{"formula": "In2Si2O7", "sg": "C2/m", "case": "W substituting for Si, 1 in 6", "xc": "DFT (r2SCAN)", "total spin magnetic moment of the cell [Bohr magnetons]": 1.926}
{"formula": "triclinic Al2Ga2NP3", "sg": "No. 1", "case": "neutral vacant P site (VP) (site 2 of 3), supercell size: 32 atoms", "xc": "MS-PBEl", "remark": "doubtful: the moment doesn't fit the electron count, so bands are partly filled on this k-mesh", "total spin magnetic moment of the cell [Bohr magnetons]": 0.778, "largest single-site spin moment (m_max) [Bohr magnetons]": 0.091}
{"formula": "hexagonal Nb2Ti3Ge3", "sg": "No. 193", "case": "vanadium-on-Ti substitution, 1/12 substitution", "xc": "DFT (PBEsol)", "remark": "doubtful", "total spin magnetic moment of the cell [Bohr magnetons]": 0.816}
{"formula": "YSc3Al3N7", "sg": "Cm", "case": "neutral Al vacancy (site 3 of 3), 42-atom cell", "xc": "DFT-LDA", "remark": "doubtful: the moment doesn't fit the electron count, so bands are partly filled on this k-mesh", "total spin magnetic moment of the cell [Bohr magnetons]": 1.9, "largest single-site spin moment (m_max) [Bohr magnetons]": 0.344}
{"formula": "antifluorite Mg2Si", "case": "Zr-on-Mg substitution (ZrMg), 6.25% Zr substitution", "xc": "DFT (r2SCAN)", "remark": "doubtful: the moment doesn't fit the electron count, so bands are partly filled on this k-mesh", "total spin magnetic moment of the cell [Bohr magnetons]": 1.63, "largest single-site spin moment (m_max) [Bohr magnetons]": 0.531}
{"formula": "orthorhombic Ga5InP6", "sg": "No. 25", "case": "neutral vacant P site (VP) (site 1 of 4), supercell size: 24 atoms", "xc": "WC", "remark": "doubtful", "total spin magnetic moment of the cell [Bohr magnetons]": 0.198, "largest single-site spin moment (m_max) [Bohr magnetons]": 0.035}
{"formula": "orthorhombic NbKO3", "case": "N-on-O substitution (NO) (5-fold site), 1/24 substitution", "xc": "AM05", "total spin magnetic moment of the cell [Bohr magnetons]": 1.001, "largest single-site spin moment (m_max) [Bohr magnetons]": 0.473}
{"formula": "tetragonal Zn7MgO8", "sg": "No. 119", "case": "Cu-on-Zn substitution (CuZn) (site 2 of 2), 1/14 substitution", "xc": "WC", "total spin magnetic moment of the cell [Bohr magnetons]": 0.997, "largest single-site spin moment (m_max) [Bohr magnetons]": 0.535}
{"formula": "Cu2FeSiSe4", "sg": "Fmm2", "case": "Ga substituting for Si, 1 in 4", "xc": "BEEF-vdW", "remark": "doubtful", "total spin magnetic moment of the cell [Bohr magnetons]": 0.205, "largest single-site spin moment (m_max) [Bohr magnetons]": 3.133}
{"formula": "MgZn4O5", "sg": "R3m", "case": "N substituting for O (site 4 of 5), 20% N", "xc": "r2SCAN+SOC", "remark": "doubtful: the moment doesn't fit the electron count, so bands are partly filled on this k-mesh", "total spin magnetic moment of the cell [Bohr magnetons]": 0.512, "largest single-site spin moment (m_max) [Bohr magnetons]": 0.329, "magnitude of the largest atomic orbital magnetic moment [Bohr magnetons]": 0.001}
{"formula": "Sc7CoBr12", "sg": "R-3", "case": "Hf substituting for Sc (next to 5 Br and 1 Co), 14.3% Hf", "xc": "DFT (PBEsol)", "total spin magnetic moment of the cell [Bohr magnetons]": 1, "largest single-site spin moment (m_max) [Bohr magnetons]": 0.409}
{"formula": "In4Ga2AlP7", "sg": "R3m", "case": "neutral In vacancy (site 4 of 4), 42-atom cell", "xc": "DFT-LDA", "remark": "doubtful", "total spin magnetic moment of the cell [Bohr magnetons]": 1.069}
{"formula": "trigonal ScTeI", "sg": "No. 156", "case": "neutral vacant Te site (VTe), supercell size: 27 atoms", "xc": "rVV10", "total spin magnetic moment of the cell [Bohr magnetons]": 2, "largest single-site spin moment (m_max) [Bohr magnetons]": 0.275}
{"formula": "triclinic MnCl2Br2", "sg": "No. 2", "case": "Nb-on-Mn substitution (NbMn), 1/6 substitution", "xc": "DFT-LDA", "total spin magnetic moment of the cell [Bohr magnetons]": 16, "largest single-site spin moment (m_max) [Bohr magnetons]": 3.492}
{"formula": "monoclinic Hf4S3Se5", "sg": "No. 6", "case": "neutral vacant Se site (VSe) (site 2 of 5), supercell size: 24 atoms", "xc": "r2SCAN+D3(BJ)", "remark": "doubtful: the moment doesn't fit the electron count, so bands are partly filled on this k-mesh", "total spin magnetic moment of the cell [Bohr magnetons]": 1.751, "largest single-site spin moment (m_max) [Bohr magnetons]": 0.254}
{"formula": "YAgS2", "sg": "P212121", "case": "Zr substituting for Y, 25% Zr", "xc": "HSEsol", "remark": "doubtful", "total spin magnetic moment of the cell [Bohr magnetons]": 0.333, "largest single-site spin moment (m_max) [Bohr magnetons]": 0.157}
{"formula": "orthorhombic Rh10Ag2Ir3Fe", "sg": "No. 25", "case": "pair in the far arrangement", "xc": "DFT-LDA", "remark": "doubtful", "total spin magnetic moment of the cell [Bohr magnetons]": 3.496}
{"formula": "monoclinic Hg3PI3", "sg": "No. 6", "case": "Tl-on-Hg substitution (TlHg) (2-fold site), 1/12 substitution", "xc": "DFT (r2SCAN)", "total spin magnetic moment of the cell [Bohr magnetons]": 1, "largest single-site spin moment (m_max) [Bohr magnetons]": 0.254}
{"formula": "3R-CuLaO2", "case": "vanadium-on-Cu substitution, 1/8 substitution", "xc": "DFT-LDA", "total spin magnetic moment of the cell [Bohr magnetons]": 2}
{"formula": "NbInO3", "case": "neutral In-on-Nb antisite (InNb) in a sheet, supercell size: 30 atoms", "xc": "DFT (r2SCAN)", "total spin magnetic moment of the cell [Bohr magnetons]": 2}
{"formula": "monoclinic ZrO2", "sg": "No. 14", "case": "vanadium-on-Zr substitution, 1/8 substitution", "xc": "HLE16", "total spin magnetic moment of the cell [Bohr magnetons]": 1.003}
{"formula": "triclinic SnK2SeTe", "sg": "No. 2", "case": "As-on-Se substitution (AsSe), 1/6 substitution", "xc": "r2SCAN+D3(BJ)", "remark": "doubtful: the moment doesn't fit the electron count, so bands are partly filled on this k-mesh", "total spin magnetic moment of the cell [Bohr magnetons]": 0.833, "largest single-site spin moment (m_max) [Bohr magnetons]": 0.090}
{"formula": "orthorhombic Al2NP", "sg": "No. 31", "case": "neutral H interstitial defect (H_i), supercell size: 32 atoms", "xc": "DFT (PBEsol)", "remark": "doubtful: the moment doesn't fit the electron count, so bands are partly filled on this k-mesh", "total spin magnetic moment of the cell [Bohr magnetons]": 0.555, "largest single-site spin moment (m_max) [Bohr magnetons]": 0.067}
{"formula": "β-TiAl2O5", "case": "Te-on-Al substitution (TeAl), 1/12 substitution", "xc": "r2SCAN+rVV10", "total spin magnetic moment of the cell [Bohr magnetons]": 0.999, "largest single-site spin moment (m_max) [Bohr magnetons]": 0.552}
{"formula": "monoclinic In4ScN5", "sg": "No. 8", "case": "neutral vacant In site (VIn) (site 4 of 4), supercell size: 30 atoms", "xc": "r2SCAN+rVV10", "total spin magnetic moment of the cell [Bohr magnetons]": 3, "largest single-site spin moment (m_max) [Bohr magnetons]": 0.727}
{"formula": "monoclinic ZrLi2Rb2Te4", "sg": "No. 5", "case": "neutral vacant Li site (VLi) (site 2 of 2), supercell size: 36 atoms", "xc": "r2SCAN+D3(BJ)", "remark": "doubtful: the moment doesn't fit the electron count, so bands are partly filled on this k-mesh", "total spin magnetic moment of the cell [Bohr magnetons]": 0.500, "largest single-site spin moment (m_max) [Bohr magnetons]": 0.062}
{"formula": "FeCo2Ga", "sg": "Fm-3m", "case": "Au substituting for Fe, 1 in 8", "xc": "DFT (r2SCAN)", "remark": "doubtful", "total spin magnetic moment of the cell [Bohr magnetons]": 39.23}
{"formula": "SrGd2Al2O7", "sg": "I4/mmm", "case": "neutral Gd vacancy, 48-atom cell", "xc": "DFT (PBEsol)", "total spin magnetic moment of the cell [Bohr magnetons]": 46, "largest single-site spin moment (m_max) [Bohr magnetons]": 6.841}
{"formula": "HfSnS3Se", "sg": "P3m1", "case": "As substituting for S (site 4 of 6), 1 in 18", "xc": "BEEF-vdW", "remark": "doubtful: the moment doesn't fit the electron count, so bands are partly filled on this k-mesh", "total spin magnetic moment of the cell [Bohr magnetons]": 0.838, "largest single-site spin moment (m_max) [Bohr magnetons]": 0.183}
{"formula": "triclinic VBiMnO5", "sg": "No. 2", "case": "Mo-on-vanadium substitution (Mo_V), 1/4 substitution", "xc": "EV93", "total spin magnetic moment of the cell [Bohr magnetons]": 0.998, "largest single-site spin moment (m_max) [Bohr magnetons]": 4.451}
{"formula": "cubic perovskite ZrBaO3", "case": "Zn-on-Zr substitution (ZnZr), 1/8 substitution", "xc": "DFT (PBEsol)", "remark": "doubtful", "total spin magnetic moment of the cell [Bohr magnetons]": 1.381, "largest single-site spin moment (m_max) [Bohr magnetons]": 0.152}
{"formula": "rhombohedral AlGa4In3N8", "sg": "No. 160", "case": "Pb-on-In substitution (PbIn) (site 2 of 3), 1/9 substitution", "xc": "DFT (PBEsol)", "remark": "doubtful", "total spin magnetic moment of the cell [Bohr magnetons]": 0.118, "largest single-site spin moment (m_max) [Bohr magnetons]": 0.026}